[BLYP] Pd2CoAl (P3m1), at 2.5 GPa: mean density of states in a window of roughly ±0.2 eV centred on EF = 0.864 states/eV per atom, average electron speed at the Fermi level = 3.085 10⁵ m/s, spin polarisation of the electronic states near the Fermi level = -45.72 %, largest atomic spin magnetic moment = 1.147 Bohr magnetons
[SevenNet-0+D3(BJ) (machine-learned potential)] ordered In0.5Ga0.5Se (P-6m2, No. 187): Voigt–Reuss–Hill shear modulus = 14.17 GPa, polycrystalline Young's modulus (Hill) = 37.09 GPa, elastic constant C11 = 71.46 GPa, elastic constant C12 = 31.03 GPa, elastic constant C13 = 14.31 GPa, elastic constant C33 = 43.47 GPa
[PBE] O3ScTi (R3c, No. 161): mean density of states in a window of roughly ±0.2 eV centred on EF = 0.395 states/eV per atom, spin polarisation of the electronic states near the Fermi level = 15.32 %, largest atomic spin magnetic moment = 0.472 Bohr magnetons
[PBE] AlLa2O6Y (Pm, No. 6) (remark: without LO-TO splitting): highest-frequency Γ mode without LO–TO splitting = 691 cm-1
[r2SCAN] AlNbRu2 (P4/mmm): computed band gap = 0.00 eV
[LDA] zinc blende ZnS (F-43m, No. 216), +2% biaxial strain in the (001) plane, other dimensions held: strain energy = 7.746 meV per atom, half-trace of the in-plane stress tensor (compression negative) = 3.452 GPa
[HSE06@PBE] GeN8Si2Sn3 (C2, No. 5): computed band gap = 2.13 eV
[PBEsol] fluorite-type tin dioxide (remark: doubtful): mean density of states in a window of roughly ±0.4 eV centred on EF = 0.024 states/eV per atom
[PBE] AgAl4 (P-6m2, No. 187): mean density of states in a window of roughly ±0.2 eV centred on EF = 0.367 states/eV per atom
[PBE] As4In6PSb (P3m1, No. 156), +2.4% uniaxial strain along [0001]: avg. transverse strain εT = -0.512 %
[PBEsol] CdMgSTe (P3m1, No. 156): computed band gap = 0.57 eV
[PBE] Cd8Ir3Ni3 (C2/m, No. 12), +2.4% biaxial strain in the (010) plane: volume per atom = 18.2 Å^3/atom
[PBE0@PBE] SnGeSiN4 (Cm): computed band gap = 3.02 eV
[PBE] Li2MoO6Ti (R3, No. 146): lowest q = 0 optical phonon frequency ν_opt (minus sign if imaginary) = 153.2 cm-1, ε∞ (isotropic average) = 5.767, mean long-wavelength refractive index = 2.401, signed birefringence (nε − nω) = -0.124
[B3LYP] PtSiTi (F-43m, No. 216), -0.5% uniaxial strain along [001]: computed lowest direct bandgap = 2.981 eV
[PET-OMAD-S (machine-learned potential)] LaPtZnGa (R3m): elastic constant C44 = 25.92 GPa, polycrystalline Poisson's ratio ν (Hill average) = 0.392, longitudinal wave speed cL in a polycrystal = 3.502 km s⁻¹, S-wave velocity of the polycrystalline material = 1.474 km s⁻¹, Debye temperature ΘD from the average sound velocity = 180.6 K